vanadium oxide (VO<sub>2</sub>) [Pnma], for T = 300 K by r²SCAN+U => median free path of the heat carriers 21 nm, v<sub>median</sub> of heat-carrying phonons 3.2 km/s, median phonon lifetime (heat-carrying modes) 6.2 ps